Computed values

compound; case; theory; remark; clamped-ion permittivity ε∞,a; optical dielectric constant along the b axis; ε∞ (E ∥ c)
SrTiO3 perovskite; (111) film at +1% biaxial strain, space group Cc, pseudocubic axes a ≤ b ≤ c; DFT (LDA); the same calculation in PBEsol on the r2SCAN+rVV10 structure missed its lab check; 6.32; 6.29; 6.29
anatase TiO2 with 4 interstitial H and 1 Ti vacancy in 8 formula units; relaxed to zero stress, lowest-energy configuration sampled, SG P1, axes as in ideal anatase, a ≤ b; DFT-PBEsol; the same calculation in PBEsol on the r2SCAN+rVV10 structure missed its lab check; 6.32; 5.94; 5.27
perovskite LaAlO3; (001) film at -1% biaxial strain, space group I4/mcm, pseudocubic axes a ≤ b; r2SCAN+rVV10; "not checked against measurements; from finite fields, so perhaps 2-3% low"; 4.36; 4.36; 4.48
perovskite SrSnO3; (001) film at -3% biaxial strain, space group I4/mcm, pseudocubic axes a ≤ b; DFT-PBEsol; "the same calculation in PBEsol on the r2SCAN+rVV10 structure missed its lab check; its symmetry isn't settled"; 4.35; 4.35; 4.49
rutile TiO2 with 2 La for Ti and 1 O vacancy in 8 formula units; lowest arrangement found, (001) film at 0% biaxial strain, space group P1, the ideal rutile cell's axes a ≤ b; DFT (LDA); "the same calculation in PBEsol on the r2SCAN+rVV10 structure missed its lab check; the rutile cell is partly reconstructed"; 5.01; 5.13; 5.51
perovskite SrTiO3:Al,Ta (1 Al_Ti + 1 Ta_Ti per 4 f.u.); stress-free P4/m structure, most stable ordering found, pseudocubic frame with a ≤ b ≤ c; DFT (LDA); the same calculation in PBEsol on the r2SCAN+rVV10 structure missed its lab check; 5.29; 5.29; 5.43
TiO2 anatase; SG I41/amd, σij = 0, ideal anatase axes, a ≤ b; PBEsol on r2SCAN+rVV10 geometries; this method missed its lab check; 6.87; 6.87; 6.28
perovskite-type SrTiO3 in which germanium replaces 1 of the titanium atoms in 4 formula units; P4/m, cell relaxed at zero pressure, pseudocubic frame with a ≤ b ≤ c; PBEsol on r2SCAN+rVV10 geometries; this method missed its lab check; 5.75; 5.75; 5.72
anatase-phase TiO2 in which 2 Al and 1 Mo replace Ti atoms in a cell of 8 formula units; lowest-energy configuration found, zero stress, space group Cm, ideal anatase axes with a ≤ b; PBEsol on r2SCAN+rVV10 geometries; this method missed its lab check; 5.97; 5.97; 5.73
anatase-phase TiO2 in which tin replaces 1 of the titanium atoms in 8 formula units; (101) film at -2% biaxial strain, space group Cm, the ideal anatase cell's axes; DFT-PBEsol; the same calculation in PBEsol on the r2SCAN+rVV10 structure missed its lab check; 6.19; 6.49; 5.86
rutile TiO2 with 1 Si for Ti in 8 formula units; (110) film at +2% biaxial strain, space group P1, the ideal rutile cell's axes a ≤ b; DFT (LDA); "the same calculation in PBEsol on the r2SCAN+rVV10 structure missed its lab check; for one orientation of the dopants"; 6.82; 6.83; 8.06
TiO2 (anatase, 16 f.u.) with 2 of the Ti sites occupied by B and 1 of the O sites vacant; most stable of the configurations tested, unstressed P-1 structure, axes as in ideal anatase with a ≤ b; DFT (LDA); the same calculation in PBEsol on the r2SCAN+rVV10 structure missed its lab check; 6.04; 5.73; 5.57
perovskite SrHfO3 with 1 Mg for Hf and 2 La for Sr in 8 formula units; lowest arrangement found, stress-free, space group P1, pseudocubic axes a ≤ b ≤ c; DFT-PBEsol; the same calculation in PBEsol on the r2SCAN+rVV10 structure missed its lab check; 4.44; 4.50; 4.49
rutile TiO2 supercell (8 formula units) with 4 Ce substituting for Ti; single SQS, zero stress, space group P1, ideal rutile axes with a ≤ b; DFT-PBEsol; "the same calculation in PBEsol on the r2SCAN+rVV10 structure missed its lab check; the rutile cell is partly reconstructed"; 6.57; 6.41; 7.64
perovskite-type SrHfO3 in which barium replaces 4 of the strontium atoms in 8 formula units; one SQS supercell at zero stress, Pmm2 symmetry, apc ≤ bpc ≤ cpc; DFT-PBEsol; the same calculation in PBEsol on the r2SCAN+rVV10 structure missed its lab check; 4.57; 4.57; 4.64
(Al, Ta) co-doped rutile TiO2 with 1 Al and 1 Ta on Ti sites in 8 formula units; most stable configuration considered, (110) epilayer with +2% biaxial strain, P1 symmetry, undistorted rutile axes ordered so that a ≤ b; DFT-PBEsol; "the same calculation in PBEsol on the r2SCAN+rVV10 structure missed its lab check; for one orientation of the dopants"; 6.32; 6.32; 7.40
Ruddlesden-Popper Ca3Ti2O7; (001) film at -2% biaxial strain, space group Cmc21, the ideal Ruddlesden-Popper cell's axes a ≤ b; PBEsol on r2SCAN+rVV10 geometries; this method missed its lab check; 5.62; 5.62; 5.27
perovskite-type SrTiO3 in which hafnium replaces 1 of the titanium atoms in 4 formula units; (001) epilayer with -2% biaxial strain, sp. gr. P4, pseudocubic a ≤ b; PBEsol on r2SCAN+rVV10 geometries; "this method missed its lab check; for one orientation of the dopants"; 5.68; 5.68; 5.39
rutile TiO2/HfO2 (110) superlattice; fully relaxed P-1 cell, repeat of 2 + 1 cation layers, referred to ideal rutile axes, a no longer than b; DFT-PBEsol; "the same calculation in PBEsol on the r2SCAN+rVV10 structure missed its lab check; the rutile cell can't hold a distortion that may lower it"; 5.75; 5.69; 6.87
rutile TiO2 with 2 Y for Ti and 1 O vacancy in 12 formula units; lowest arrangement found, stress-free, space group Pm, the ideal rutile cell's axes a ≤ b; DFT-PBEsol; "the same calculation in PBEsol on the r2SCAN+rVV10 structure missed its lab check; the rutile cell can't hold a distortion that may lower it; its symmetry isn't settled"; 5.73; 5.73; 6.38
anatase TiO2 with 1 Ca for Ti and 2 F for O in 16 formula units; lowest arrangement found, stress-free, space group P-4m2, the ideal anatase cell's axes a ≤ b; DFT (LDA); the same calculation in PBEsol on the r2SCAN+rVV10 structure missed its lab check; 6.21; 6.21; 5.85
Sr2TiO4 member of the Ruddlesden-Popper homologous series; (001) film at -3% biaxial strain, space group Cmce, the ideal Ruddlesden-Popper cell's axes a ≤ b; DFT-PBEsol; the same calculation in PBEsol on the r2SCAN+rVV10 structure missed its lab check; 5.22; 5.22; 4.77
rutile TiO2 with 2 Sc for Ti and 1 O vacancy in 8 formula units; lowest arrangement found, (101) film clamped to the lattice of SnO2, space group P1, the ideal rutile cell's axes; DFT (LDA); the same calculation in PBEsol on the r2SCAN+rVV10 structure missed its lab check; 5.67; 5.71; 6.49
perovskite SrTiO3:Ga,Ta (1 Ga_Ti + 1 Ta_Ti per 8 f.u.); stress-free R-3 structure, most stable ordering found, pseudocubic frame with a ≤ b ≤ c; DFT (LDA); the same calculation in PBEsol on the r2SCAN+rVV10 structure missed its lab check; 5.84; 5.84; 5.84
Ruddlesden-Popper Ba2HfO4; (001) film at +2% biaxial strain, space group I4/mmm, the ideal Ruddlesden-Popper cell's axes a ≤ b; PBEsol on r2SCAN+rVV10 geometries; "this method missed its lab check; functionals give different space groups"; 4.36; 4.36; 4.53
Al-substituted rutile TiO2 (8-f.u. supercell, 2 Al_Ti, 1 oxygen vacancy); lowest-energy arrangement considered, -1% biaxial epitaxial strain, (001) film, space group Cm, No. 8, ideal rutile axes ordered a ≤ b; PBEsol on r2SCAN+rVV10 geometries; this method missed its lab check; 5.66; 5.66; 6.53
rutile TiO2 with 2 Al for Ti and 2 F for O in 8 formula units; lowest arrangement found, stress-free, space group Cm, the ideal rutile cell's axes a ≤ b; PBEsol on r2SCAN+rVV10 geometries; this method missed its lab check; 5.38; 5.38; 6.52
rutile TiO2/GeO2 (100) superlattice; 3/1 cation-layer period, stress-free, P2/m symmetry, axes of the parent rutile cell; DFT (LDA); the same calculation in PBEsol on the r2SCAN+rVV10 structure missed its lab check; 6.32; 6.38; 7.83
La-substituted rutile TiO2 with interstitial lithium (8-f.u. supercell, 1 La_Ti, 1 Li_i); energetically most favorable arrangement found, stress-free (P1), referred to the ideal rutile cell with a ≤ b; DFT (LDA); "the same calculation in PBEsol on the r2SCAN+rVV10 structure missed its lab check; the rutile cell is partly reconstructed"; 5.35; 5.46; 6.53
Sr5Ti4O13 member of the Ruddlesden-Popper homologous series; (001) film at -2% biaxial strain, space group Ccce, the ideal Ruddlesden-Popper cell's axes a ≤ b; DFT-PBEsol; the same calculation in PBEsol on the r2SCAN+rVV10 structure missed its lab check; 5.92; 5.92; 5.61
perovskite SrHfO3 with 2 Ca for Sr in 8 formula units; one quasi-random cell, stress-free, space group P21/m, pseudocubic axes a ≤ b ≤ c; DFT (LDA); the same calculation in PBEsol on the r2SCAN+rVV10 structure missed its lab check; 4.44; 4.46; 4.50
rutile TiO2 with 2 Al for Ti and 1 O vacancy in 16 formula units; lowest arrangement found, (110) film clamped to the lattice of IrO2, space group Cm, the ideal rutile cell's axes a ≤ b; DFT-PBEsol; "the same calculation in PBEsol on the r2SCAN+rVV10 structure missed its lab check; the rutile cell can't hold a distortion that may lower it; for one orientation of the dopants"; 6.29; 6.29; 6.72